Computed values

AgCu7, thin (100)-oriented layer, about 7 Å thick, with Rh for the outermost Ag by N12-SX -> calculated VBM–CBM gap 0.0 eV
Nb8Mo (110) in I4/mmm, 13.8 Å film by r²SCAN+SOC -> electronic density of states near the Fermi level (within about 0.2 eV) 1.252 states/eV per atom
Ti3Ga (100) in Pmmn, 4.6 Å film by HSE06 -> workfunction 4.5 eV
chalcopyrite zinc silicon diphosphide in I-42d, W substituting for Si, 1 in 8 by PBEsol (remark: doubtful: the moment doesn't fit the electron count, so bands are partly filled on this k-mesh) -> total spin moment per cell 1.108 μB, largest local magnetic moment (spin contribution) 0.607 μB
KAgRuF6 in P312 by r2SCAN -> lattice parameter along the a axis 6.011 angstrom, lattice parameter c 5.018 angstrom
Ga5AlNP5 in Pm, In substituting for Ga (site 4 of 5), 1 in 10 by PET-OMat-S+D3(BJ) (machine-learned potential) -> substitution energy 0.6 eV
Rb2VSe5 in C2, (001) surface, 14.8 Å film by HISS (remark: not the ground state) -> total magnetic moment per atom 0.0 μB/atom
NiFe2Se4 (001) in C2/m, 15.6 Å film by PBEsol -> workfunction 4.9 eV